DD-r2SCANH run on Si2H2Cl4 (#14) finished: theoretical band gap = 7.69 eV